Computed values

monoclinic Pd5Sb [C2/m]
functional: r2SCAN
remark: metallic, and in good metals electrons carry most of the heat
Pugh's ductility index (B/G): 4.12
speed of sound (longitudinal): 4.45 km s⁻¹
sound velocity vT (shear mode): 1.90 km s⁻¹
average speed of sound: 2.15 km s⁻¹
Debye characteristic temperature: 256 K
κL,min: 0.73 W/m·K

orthorhombic ordered Ti3Ga0.25Al0.75 [Pmmm]
functional: r2SCAN
remark: metallic, and in good metals electrons carry most of the heat
Pugh's ductility index (B/G): 1.87
speed of sound (longitudinal): 6.53 km s⁻¹
sound velocity vT (shear mode): 3.64 km s⁻¹
average speed of sound: 4.06 km s⁻¹
Debye characteristic temperature: 473 K
κL,min: 1.2 W/m·K

tetragonal Cr8Fe [I4/mmm]
functional: r2SCAN
remark: metallic, and in good metals electrons carry most of the heat
Pugh's ductility index (B/G): 0.96
speed of sound (longitudinal): 6.38 km s⁻¹
sound velocity vT (shear mode): 4.22 km s⁻¹
average speed of sound: 4.61 km s⁻¹
Debye characteristic temperature: 589 K
κL,min: 1.5 W/m·K

sodium electro-sodalite (Al3Na4O12Si3)
functional: r2SCAN
Pugh's ductility index (B/G): 1.02
speed of sound (longitudinal): 5.75 km s⁻¹
sound velocity vT (shear mode): 3.75 km s⁻¹
average speed of sound: 4.11 km s⁻¹
Debye characteristic temperature: 487 K
κL,min: 1.2 W/m·K

hexagonal LuNiP [P6_3/mmc]
functional: r2SCAN
remark: metallic, and in good metals electrons carry most of the heat
Pugh's ductility index (B/G): 1.95
speed of sound (longitudinal): 5.05 km s⁻¹
sound velocity vT (shear mode): 2.78 km s⁻¹
average speed of sound: 3.10 km s⁻¹
Debye characteristic temperature: 368 K
κL,min: 0.94 W/m·K

tetragonal GeP2Sr [I-42d]
functional: r2SCAN
Pugh's ductility index (B/G): 4.47
speed of sound (longitudinal): 4.26 km s⁻¹
sound velocity vT (shear mode): 1.77 km s⁻¹
average speed of sound: 2.00 km s⁻¹
Debye characteristic temperature: 206 K
κL,min: 0.52 W/m·K

monoclinic BBa2S6 [P2_1/c]
functional: r2SCAN+rVV10
Pugh's ductility index (B/G): 2.33
speed of sound (longitudinal): 3.78 km s⁻¹
sound velocity vT (shear mode): 1.97 km s⁻¹
average speed of sound: 2.21 km s⁻¹
Debye characteristic temperature: 224 K
κL,min: 0.50 W/m·K

tetragonal AgPd2Zr2 [P4/mbm]
functional: r2SCAN
remark: metallic, and in good metals electrons carry most of the heat
Pugh's ductility index (B/G): 3.08
speed of sound (longitudinal): 4.72 km s⁻¹
sound velocity vT (shear mode): 2.24 km s⁻¹
average speed of sound: 2.52 km s⁻¹
Debye characteristic temperature: 283 K
κL,min: 0.72 W/m·K

orthorhombic RhSeY2 [Cmcm]
functional: r2SCAN
remark: metallic, and in good metals electrons carry most of the heat
Pugh's ductility index (B/G): 2.29
speed of sound (longitudinal): 4.57 km s⁻¹
sound velocity vT (shear mode): 2.40 km s⁻¹
average speed of sound: 2.68 km s⁻¹
Debye characteristic temperature: 281 K
κL,min: 0.65 W/m·K

cubic Fe3Ga [Pm-3n]
functional: r2SCAN
remark: metallic, and in good metals electrons carry most of the heat
Pugh's ductility index (B/G): 2.82
speed of sound (longitudinal): 5.15 km s⁻¹
sound velocity vT (shear mode): 2.53 km s⁻¹
average speed of sound: 2.84 km s⁻¹
Debye characteristic temperature: 366 K
κL,min: 1.1 W/m·K

orthorhombic LaPSi [Cmcm]
functional: r2SCAN
remark: metallic, and in good metals electrons carry most of the heat
Pugh's ductility index (B/G): 1.56
speed of sound (longitudinal): 5.35 km s⁻¹
sound velocity vT (shear mode): 3.14 km s⁻¹
average speed of sound: 3.48 km s⁻¹
Debye characteristic temperature: 364 K
κL,min: 0.79 W/m·K

rhombohedral BBe2IO3 [R-3c]
functional: r2SCAN
Pugh's ductility index (B/G): 2.28
speed of sound (longitudinal): 6.39 km s⁻¹
sound velocity vT (shear mode): 3.36 km s⁻¹
average speed of sound: 3.76 km s⁻¹
Debye characteristic temperature: 458 K
κL,min: 1.2 W/m·K

cubic HfIrRuSc [F-43m]
functional: r2SCAN
remark: metallic, and in good metals electrons carry most of the heat
Pugh's ductility index (B/G): 1.98
speed of sound (longitudinal): 5.05 km s⁻¹
sound velocity vT (shear mode): 2.77 km s⁻¹
average speed of sound: 3.09 km s⁻¹
Debye characteristic temperature: 360 K
κL,min: 0.90 W/m·K

hexagonal FeN5Sr6 [P6_3/mcm]
functional: r2SCAN
Pugh's ductility index (B/G): 2.17
speed of sound (longitudinal): 5.00 km s⁻¹
sound velocity vT (shear mode): 2.67 km s⁻¹
average speed of sound: 2.98 km s⁻¹
Debye characteristic temperature: 324 K
κL,min: 0.77 W/m·K

monoclinic AlLa2Sn2 [C2/m]
functional: r2SCAN
remark: metallic, and in good metals electrons carry most of the heat
Pugh's ductility index (B/G): 1.82
speed of sound (longitudinal): 3.95 km s⁻¹
sound velocity vT (shear mode): 2.22 km s⁻¹
average speed of sound: 2.47 km s⁻¹
Debye characteristic temperature: 239 K
κL,min: 0.49 W/m·K

monoclinic Ge4La3Mg7 [C2/m]
functional: r2SCAN
remark: metallic, and in good metals electrons carry most of the heat
Pugh's ductility index (B/G): 1.40
speed of sound (longitudinal): 5.00 km s⁻¹
sound velocity vT (shear mode): 3.03 km s⁻¹
average speed of sound: 3.34 km s⁻¹
Debye characteristic temperature: 349 K
κL,min: 0.75 W/m·K